DFT results

A Ge substitutional on Si complexed with a C substitutional on O in low quartz (silica) (charge 0, spin 1, about C1 symmetry, nucleus: O with 2 Si at 1.61 to 1.62 Å, 2.75 Å from the atom with the most spin) was studied in r²SCAN on HSE06 geometries (remark: in a test radical the isotropic part was over 25% off the all-electron value), where its isotropic part of the ¹⁷O hyperfine tensor equals -13.3 MHz and its anisotropic part b of the ¹⁷O hyperfine interaction (A∥ = a_iso + 2b) equals -2.46 MHz.